Crystal & Symmetry & System & Functional & Calculated band gap [eV] \\
\hline
orthorhombic Y3SbSe2 & No. 71 & - & PBEsol & 0.00 \\
monoclinic PtAlF6 & No. 12 & on the lattice of PtInF6 & HSE06 & 0.00 \\
rhombohedral Ti2Pt2GeSi & No. 160 & - & DSH+SOC & 1.39 \\
rhombohedral ZnInF6 & No. 148 & +3.6% shear strain between [0001] and [1-100] & PBEsol & 0.00 \\
CsI2Cl & R-3m & - & HSE06 & 2.37 \\
MgPb3SeSTe2 & Pm & - & HSE06 & 1.49 \\
tetragonal AgCuAl2Se4 & No. 82 & - & PBEsol & 0.91 \\
trigonal CsInCdBr6 & No. 149 & - & DD-r²SCANH & 5.59 \\